a-InGaZnO4 at a low density of 5.24 g/cm³, In atom (bonded to 5 O; 3.89 Å from the defect) at interstitial H (charge -1; as H on metal; nearest metals Ga at 1.6 Å, Ga at 2.5 Å, In at 2.7 Å, Ga at 3.2 Å and Ga at 3.8 Å) by LAK on r2SCAN geometries (remark: such values missed their lab check, which had only other elements; a learned potential made the glass; usually not the lowest form at this charge) -> ¹¹⁵In quadrupolar coupling constant C_Q -136 MHz